First-principles data

A W atom (in F5W; bonded to 5 F, and to O of the surface) of the adsorbed product of the step O-H* + WF6 → O-WF5* + HF on hydroxylated rutile SnO2(110) with 4.7 terminal and 4.7 bridging OH per nm² (adsorbed at an areal density of 0.78/nm²) was studied in HSE06 ΔSCF on r2SCAN+rVV10 geometries (remark: not checked against measurements; the product may have lower forms; less sure, as electrons probably drifted into a level that the hole pulls down; less sure for a transition metal in a compound), where its core-level W 4f7/2 binding-energy shift (relative to W bonded to 6 F in gaseous WF6) equals -3.28 eV.

A W atom (in C8H19N2OW; bonded to 2 N and O, and to 2 O of the surface) of the adsorbed product of the step O-W(NtBu)2(NMe2)* + H2O → O-W(NtBu)2(OH)* + HNMe2 (earlier: W(NtBu)2(NMe2)2 binds at O-H and loses NMe2 as HNMe2) on hydroxylated (-111) surface of monoclinic HfO2 with 2.3 terminal and 2.3 bridging OH groups per nm² (adsorbed at an areal density of 0.76/nm²) was studied in HSE06 ΔSCF on r2SCAN+rVV10 geometries (remark: not checked against measurements; the product may have lower forms; less sure for a transition metal in a compound), where its core-level W 4f7/2 binding-energy shift (relative to W bonded to 4 N in gaseous W(NtBu)2(NMe2)2) equals 1.07 eV.